Computed values

crystal, symmetry, functional, result
La2 Mo1 N4, #14, r²SCAN, mean Bader charge (La) 1.98 e; mean Bader charge (Mo) 2.10 e; mean Bader charge (N) -1.51 e
Ba6Sr3Pt, Cmcm, r²SCAN, states at Fermi level with spin-orbit coupling 0.81 per eV per atom
Ir3 Sn2 Zr2, #160, r²SCAN, resistivity times mean free path along worst axis 34.6 ×10⁻¹⁶ Ω m²; spin polarisation of current 98 %
Al2 Cu4 Hf1 Zn1, #166, r²SCAN, "electrons per atom (filled shells, Hf 5d) 3.4; band centre from the Fermi level (filled shells, Hf 5d) -2.36 eV; electrons per atom (filled shells, Cu 3d) 9.7; band centre from the Fermi level (filled shells, Cu 3d) -3.65 eV; electrons per atom (filled shells, Zn 3d) 10; band centre from the Fermi level (filled shells, Zn 3d) -7.80 eV"
Hf1 Na2 S6 Y2, #12, HSE, calculated least direct gap 3.30 eV; calculated band gap with spin-orbit coupling 2.90 eV; calculated least direct gap with spin-orbit coupling 3.29 eV
Rb2NaTlF6, C2/m, r²SCAN, mean Bader charge (Rb) 0.91 e; mean Bader charge (Na) 0.90 e; mean Bader charge (Tl) 1.90 e; mean Bader charge (F) -0.77 e
As1 Bi3 Ni18 S16, #139, r²SCAN, reflectance (450 nm) 45 %; reflectance (550 nm) 55 %; reflectance (633 nm) 57 %; reflectance (650 nm) 56 %
Mg1 N1 Sc3, #6, r²SCAN, elastic constant (C44) 27.6 GPa; elastic constant (C55) 19.0 GPa; elastic constant (C66) 60.5 GPa; elastic constant (C15) 9.4 GPa; elastic constant (C25) -10.1 GPa; elastic constant (C35) -3.6 GPa